With r2SCAN+rVV10, we obtain for orthorhombic Cu3Sn(001) grown on orthorhombic YGe(001) a work of separation per unit area of 1.62 J m⁻², a minimum distance across the interface d_min of 2.58 angstrom and a contact potential difference Φ(Cu3Sn) − Φ(YGe) of 1.42 eV. With HSE06+SOC, we obtain for the Ga0.625Al0.375As–ZnSe heterointerface, (110) orientation, at the in-plane lattice constant of GaAs a valence band offset ΔE_v (positive if lower in ZnSe) of 0.809 eV, a calculated band gap E_g of Ga0.625Al0.375As of 1.81 eV and a calculated band gap E_g of ZnSe of 2.32 eV. Calculations on the HfSeS/ZrS2 vdW heterojunction with r2SCAN+rVV10 yield a binding energy E_b of 13.6 meV/Å², a van der Waals gap of 3.32 angstrom and an interfacial dipole shift of -0.0313 eV. Calculations on tetragonal CdSnP2(110) grown on cubic Ge(110) with r2SCAN+rVV10 yield a work of separation per unit area of 2.05 J m⁻², a minimum distance across the interface d_min of 2.33 angstrom and an interface dipole (ID) of -0.0583 eV. With r2SCAN+rVV10, we obtain for face-centered cubic Au(111) grown on rhombohedral KLaTe2(10-14) a minimum distance across the interface d_min of 2.88 angstrom and an interface dipole (ID) of 1.55 eV. With r2SCAN+rVV10, we obtain for the (01-15) ZnGaPS surface in R3m, no. 160 (remark: may be polar) a surface formation energy of 1.15 J m⁻². With r2SCAN+rVV10, we obtain for cubic TiRu(110) grown on tetragonal Ti2N(210) a work of separation per unit area of 4.03 J m⁻², a minimum distance across the interface d_min of 2.18 angstrom and a contact potential difference Φ(TiRu) − Φ(Ti2N) of 0.538 eV. With r2SCAN+rVV10, we obtain for face-centered cubic Au(111) grown on rhombohedral La4Ti3O12(0001) (remark: this method failed a lab check: work of separation) a work of separation per unit area of 0.739 J m⁻². With r2SCAN+rVV10 with HSE06 band edges, we obtain for a B1 ThSe(100) contact to hexagonal CdSe(10-10) (remark: this method failed a lab check: a barrier's change between two metals on one substrate) an n-type barrier height of 0.0246 eV and a p-type barrier height of 1.43 eV. Calculations on cubic ZnSe(100) grown on antiferroelectric PbZrO3(001), fit 2 with r2SCAN+rVV10 yield a work of separation per unit area of 1.09 J m⁻², a minimum distance across the interface d_min of 1.92 angstrom and an interface dipole (ID) of 0.872 eV. With r2SCAN+rVV10 with HSE06 band edges, we obtain for P63/mmc Ta3AlC2(0001) on R-3m CaCN2(01-12) (remark: this method failed a lab check: a barrier's change between two metals on one substrate) an n-type barrier height of 2.45 eV and a p-type barrier height of 2.40 eV. With r2SCAN+rVV10 with HSE06 band edges, we obtain for a tetragonal WSi2(001) contact to cubic MnO(100) (remark: this method failed a lab check: a barrier's change between two metals on one substrate) an n-type barrier height of -0.167 eV and a p-type barrier height of 3.18 eV. Calculations on the Ir(111)–scheelite-type HfGeO4(001) interface with r2SCAN+rVV10 yield an interlayer distance at the interface of 2.02 angstrom. With r2SCAN+rVV10 with HSE06 band edges, we obtain for the rhombohedral Tl2O(0001)/tetragonal CdAs2(100) interface a valence band offset ΔE_v (positive if lower in CdAs2) of -0.903 eV and a conduction band offset ΔE_c (positive if lower in CdAs2) of -0.849 eV. Calculations on LaScO3/BaZrO3 on La0.5Y0.5LuO3(001) with a dielectric-dependent hybrid+SOC (remark: this method failed a lab check: barrier for electrons) yield a conduction band offset ΔE_c (positive if lower in LaScO3) of -1.17 eV. Calculations on a hexagonal Co(0001) contact to apatite Ca5P3O12F(0001) with r2SCAN+rVV10 with HSE06 band edges (remark: this method failed a lab check: a barrier's change between two metals on one substrate) yield an n-type barrier height of 3.46 eV and a p-type barrier height of 4.09 eV.